Computed values

Crystal	Symmetry	Case	Method	Result
Pb$_3$Zr$_2$O$_7$	I4/mmm	-	PBE	hole conductivity effective mass (directional harmonic mean) 0.518 m0
Al$_2$TaNbO$_8$	Pnc2	+1.5% (100) biaxial strain	r²SCAN	maximum first-shell Al–neighbour separation r$_{max}$ 1.958 Å; ε$_{zz}$ (z normal to the (100) plane) -1.260 %
tetragonal lead titanate	P4mm	+3% (110) biaxial strain	r²SCAN0	calculated electronic band gap 3.92 eV
HfZrS4	-	sheet, -1% biaxial strain in its plane	LDA	ionisation energy 6.44 eV